{"formula": "Ge•(Si₂Ge) dangling bond near the relaxed Si0.5Ge0.5(001)/SiO2 boundary", "case": "1.4 Å into the Si0.5Ge0.5 from interface 1", "xc": "r2SCAN", "remark": "one site in one model; shallow levels aren't counted", "stable charge state at the VBM of Si0.5Ge0.5 [e]": 0.00, "thermodynamically stable charge state at E_F = E_CBM in Si0.5Ge0.5 [e]": -1}
{"formula": "Si vacancy near the interface of coherently strained Si0.5Ge0.5 on a Si(001) substrate", "case": "0.7 Å into the Si0.5Ge0.5 from interface 1, at a site bonded to 2 Ge + 2 Si", "xc": "TASK", "remark": "one site in one model; shallow levels aren't counted", "stable charge state at the VBM of Si0.5Ge0.5 [e]": 0.00, "thermodynamically stable charge state at E_F = E_CBM in Si0.5Ge0.5 [e]": -2}